First-principles data

Compound  Space group  Functional  Remark  Formation energy referenced to the Pm-3m phases of CrPt3 and CrNi3 [meV atom⁻¹]
Cr2NiPt5  I4/mmm  rev-vdW-DF2  doubtful: it includes the strain energy of another functional's geometry  -11.18